First-principles data

With DFT (r2SCAN), we obtain for ThNiSn [P6_3mc, no. 186] (temperature: 300) a c-axis κ_lat at 300 K from first-principles Boltzmann transport (r²SCAN) of 2.39 W/mK.

With r2SCAN+rVV10, we obtain for Ag2ZnGeTe4 [Pc] (temperature: 300) a c-axis κ_lat at 300 K from first-principles Boltzmann transport (r²SCAN) of 0.94 W/mK.

With DFT (r2SCAN), we obtain for ZnGa2GeN4 [I-42m, no. 121] (temperature: 300, grain: 2) a c-axis κ_lat at 300 K from first-principles Boltzmann transport (r²SCAN) of 91.96 W/mK.

With DFT (r2SCAN), we obtain for ZnBPO [R3m, no. 160] (temperature: 300, grain: 2) a c-axis κ_lat at 300 K from first-principles Boltzmann transport (r²SCAN) of 26.69 W/mK.

Calculations on Cd2ZnBe7Te10 [P-4m2] (temperature: 300) with r2SCAN+rVV10 yield a c-axis κ_lat at 300 K from first-principles Boltzmann transport (r²SCAN) of 2.83 W/mK.

With DFT (r2SCAN), we obtain for Cs2Zn3Te4 [Ibam, no. 72] (temperature: 300) a c-axis κ_lat at 300 K from first-principles Boltzmann transport (r²SCAN) of 0.50 W/mK.

Calculations on Tb2Pd2O7 [Fd-3m, no. 227] (temperature: 300) with DFT (r2SCAN) yield a c-axis κ_lat at 300 K from first-principles Boltzmann transport (r²SCAN) of 11.56 W/mK.

With DFT (r2SCAN), we obtain for Ba2YAg5S6 [C2/m] a c-axis κ_lat at 300 K from first-principles Boltzmann transport (r²SCAN) of 0.51 W/mK.

With DFT (r2SCAN), we obtain for ZnGaAlHfN4 [I-4] (temperature: 300) a c-axis κ_lat at 300 K from first-principles Boltzmann transport (r²SCAN) of 29.05 W/mK.

Calculations on Be3Si2O7 [R32, no. 155] (temperature: 300) with DFT (r2SCAN) yield a c-axis κ_lat at 300 K from first-principles Boltzmann transport (r²SCAN) of 22.40 W/mK.

With DFT (r2SCAN), we obtain for IrTeSe [Pnma, no. 62] (temperature: 300) a c-axis κ_lat at 300 K from first-principles Boltzmann transport (r²SCAN) of 10.61 W/mK.

With r2SCAN+rVV10, we obtain for Cs2ZnSnS4 [C2/c, no. 15] (temperature: 300) a c-axis κ_lat at 300 K from first-principles Boltzmann transport (r²SCAN) of 0.48 W/mK.

With DFT (r2SCAN), we obtain for MgSc6SiO12 [R-3, no. 148] (temperature: 300) a c-axis κ_lat at 300 K from first-principles Boltzmann transport (r²SCAN) of 16.93 W/mK.

With DFT (r2SCAN), we obtain for CuAl3As2Te2 [P-4m2] (temperature: 300) a c-axis κ_lat at 300 K from first-principles Boltzmann transport (r²SCAN) of 8.24 W/mK.

Calculations on LiBa2AgB2S6 [P2_1/c, no. 14] (temperature: 300) with DFT (r2SCAN) yield a c-axis κ_lat at 300 K from first-principles Boltzmann transport (r²SCAN) of 0.38 W/mK.

With DFT (r2SCAN), we obtain for ZnBeO2 [I-42d, no. 122] (temperature: 300) a c-axis κ_lat at 300 K from first-principles Boltzmann transport (r²SCAN) of 23.50 W/mK.